Simulation summary

Q: What does transition-state theory on r2SCAN+rVV10 give for the reaction O-[C3H9Si]* + ZrCl4 → O-ZrCl3* + [C3H9Si]Cl at a full inhibitor layer of (dimethylamino)trimethylsilane (bound by SiMe3(NMe2) + H* → SiC3H9* + C2H7N; 2.5 per nm²), less one molecule per cell, on a-HfO2 (6.7 OH/nm²) (10 Pa gas pressure, 1.19 nm² cell) (remark: not checked against measurements; one patch of a glass that a learned potential made; with estimated vibrations)?
A: The log₁₀ of the net reaction rate per surface site (s⁻¹) at 150 °C, side reactions ignored is -14.5, the log₁₀ of the net reaction rate per surface site (s⁻¹) at 250 °C, side reactions ignored is -9.2 and the log₁₀ of the net reaction rate per surface site (s⁻¹) at 350 °C, side reactions ignored is -5.6.